Q: What does r²SCAN give for a nickel dopant on an aluminum site (Ni_Al) in intermetallic RhAl (space group Pm-3m) (remark: not checked against measurements)?
A: The Ni impurity formation energy, referenced to bulk Ni and bulk Al is 1.84 eV.

Task: estimate the optB86b-vdW on r2SCAN geometries result for interstitial Sb in Pd2Si (space group P-62m) (remark: not checked against measurements; a lower, disordered structure isn't counted).
Answer: dissolution energy of Sb, referenced to bulk Sb 1.23 eV